First-principles data

formula & space group & system & method & min. E$_g$^dir (G0W0, HSE06 start) [eV] & difference between the lowest direct and fundamental band gaps (E$_{dir}$ − E$_g$) from G₀W₀ on top of HSE06 [eV] \\
\hline
stannite Cu$_2$HgGeTe$_4$ & - & start: HSE06 & G0W0@HSE06 & 0.33 & 0.01 \\
CdIn$_4$As$_4$Se & R3m & start: HSE06 & G0W0@HSE06 & 0.42 & 0.00 \\